Simulation summary

At the PBEsol ΔSCF on r2SCAN+rVV10 geometries level, a Xe atom (no bond to the surface) of reacted XeF2 (split into Xe (with no bond to the surface) and 2 × F (on Al)) on bare Al(111) slab (coverage 0.91 per nm²) (remark: not checked against measurements; other products may be lower) shows a work-function-corrected Xe 3d5/2 binding energy shift vs. Xe with 2 bonded F neighbours in XeF2 vapour (Φ of the adsorbate-free surface added) of -5.15 eV. According to DFT-HSE06, V_O plus 2 N replacing 2 neighboring O, near the a-Al2O3/a-SiO2 heterointerface (0.6 Å into the amorphous Al2O3 from interface 1) (remark: one site in one model; this method missed its lab check) has an isotropic HFCC (29Si) of the atom with the largest spin population, charge state -1 of -831.6 MHz.